DFT results

## polar o-Hf0.5Zr0.5O2 with 6.25% of the cations replaced by Sc and 1.56% of the O sites left vacant as compensation, polar-phase (001) in-plane lattice, ε∥ = 0%, this phase in its lowest-energy epitaxial orientation, single quasirandom Hf15Zr15Sc2O63 supercell
HSE06 on r2SCAN+rVV10 geometries results
remark: not checked against measurements
HOMO energy relative to the polar Pca2_1 film, anion-aligned: 0.00 eV
conduction band minimum relative to that of the polar Pca21 film (aligned at the anions): 0.00 eV